Al4Te2SeS (P3m1), (0001)-plane biaxial strain: +3%, cell clamped out of plane by r²SCAN+D4 → strain energy 16.08 meV per atom, mean in-plane stress σ∥ (positive = tensile) 2.974 GPa
Ru2Ir2Cu3Al7 (P4mm), (100) plane strained biaxially by -1.2% by PET-OMAD-S (machine-learned potential) → strain energy 2.798 meV per atom, mean in-plane stress σ∥ (positive = tensile) -2.907 GPa
Zr3Si3N8 (R3), -2.4% biaxial strain in the (0001) plane by DFT (PBEsol) → strain energy 14.87 meV per atom, mean in-plane stress σ∥ (positive = tensile) -8.894 GPa
PtCoOSe (R3m), (10-10)-plane biaxial strain: -3.6%, cell clamped out of plane by DFT (PBE) (remark: doubtful) → strain energy 54.77 meV per atom